DFT results

crystal  space group  functional  electron effective mass [m_0]
KSr<sub>2</sub>PuO<sub>6</sub>  No. 14  r2SCAN  34.00
Na<sub>5</sub>CoH<sub>8</sub>  No. 65  r2SCAN  0.91
Ca<sub>2</sub>(O<sub>2</sub>)Cl<sub>3</sub>  No. 12  r2SCAN  33.00
Rb<sub>3</sub>SbS<sub>3</sub>  No. 198  r2SCAN+rVV10  2.00
LiCe2N3  Immm  r2SCAN  15.00
SrAgF<sub>5</sub>  No. 15  r2SCAN  1.10
RaSrPdF<sub>6</sub>  No. 41  r2SCAN  27.00
Na<sub>4</sub>MnSbO<sub>6</sub>  No. 1  r2SCAN+U  5.90
K6Na14MgTl18  Pm-3  r2SCAN  0.39
IrAs<sub>3</sub> (iridium triarsenide)  No. 204  r2SCAN  0.58
C<sub>9</sub>H<sub>8</sub>Cl<sub>2</sub>O  No. 14  r2SCAN+rVV10  2.50
SrCa<sub>2</sub>VCl<sub>8</sub>  No. 10  r2SCAN+U+rVV10  14.00